compound & system & method & remark & binding energy E$_{b}$ of the iridium 4f7/2 level with respect to the Fermi energy after calibration to one experimental line [eV] & Ir 4f7/2 relative binding energy (substrate line set to zero) [eV] \\
\hline
adsorbate-free Ir(111) & surface Ir atom (bonded to 9 Ir, and to Co of the adsorbate; level with the adsorbate-free surface's top heavy atom; one of 3 alike) beside reacted CoCp(CO)2 (split into C5H5Co (on Ir) and 2 × CO (on Ir)), areal coverage of 0.98 per square nanometer & PBEsol ΔSCF on r2SCAN+rVV10 geometries & its lab check passed, but had no case like this; other products may be lower & 60.48 & -0.33 \\